Calculated properties

[rev-vdW-DF2] Cu(P(CH3)3)(acac) adsorbed on Al-terminated θ-CuAl2(001) precovered with 15.9 Al per nm², 1.83 nm² cell, acac: acetylacetonate (remark: an adsorbed state may be short-lived): work function change on adsorption = -0.78 eV, highest harmonic wavenumber of the adsorbate = 3048 cm-1
[rev-vdW-DF2] AlH(CH3) adsorbed on Al/Sc-terminated Al3Sc(111) precovered with 8.6 CH3 per nm², 1.16 nm² cell (remark: the layer rearranges into a higher form than its reference, and a lower one may exist): work function change on adsorption = 0.20 eV, highest harmonic wavenumber of the adsorbate = 3026 cm-1